Computed values

HSE06 on r2SCAN geometries run on non-crystalline InGaZnO₄, O atom (bonded to 1 In, 1 Ga and 1 Zn; 1.90 Å from the defect) at interstitial H (charge -1; as a hydroxyl; nearest metals Ga at 2.3 Å, Ga at 2.4 Å, Zn at 2.4 Å, In at 2.6 Å and Zn at 2.7 Å) (remark: such values missed their lab check; a learned potential made the glass; it may ionize in a larger cell; metals trap two of the electrons, and in HSE06 such forms are almost never as stable as charge +1; includes a lasting rearrangement of the glass) finished: C_Q(¹⁷O) = 4.79 MHz